First-principles data

compound	symmetry	functional	calculated smallest direct gap [eV]
Cs2LiCrF6	P-3m1, #164	r²SCAN+U	4.29
MoSI	P21/m	hybrid DFT (HSE06)	1.50